Simulation summary

## monoclinic Ti-Nb-Mo compound Ti₅Nb₅Mo₂ (space group C2/m), V_Ti⁰ center (next to 6 Mo, 6 Nb and 2 Ti), 36-atom simulation cell
GGA-PBEsol results
DOS within ~0.4 eV of E_F: 1.433 states/eV per atom

## tetragonal Nb-Rh-Cu compound NbRh₂Cu (space group P4/mmm), Pd_Cu center, on 1 of 8 sublattice sites
GGA-PBEsol results
DOS within ~0.4 eV of E_F: 0.321 states/eV per atom